Computed values

| formula | space group | theory | result |
|---|---|---|---|
| ordered Na2Se0.75S0.25 | Pm-3m | DFT (PBEsol) | volume 25.0 Å³ per atom |
| MgSnF6 | R-3 | DFT-LDA | formation energy -2.86 eV per atom |